Simulation summary

Formula & Space group & Theory & Formation energy [eV per atom] \\
\hline
Al$_6$PdZr$_2$ & P$\bar{3}$m1 & r2SCAN & -0.6 \\